First-principles data

We ran WC on Hf$_6$CNO (space group P312) (remark: doubtful: it includes the strain energy of another functional's geometry) and found that its energy of mixing from Hf6N2O and Hf6C2O in the P-31m structure is -2.244 meV/atom.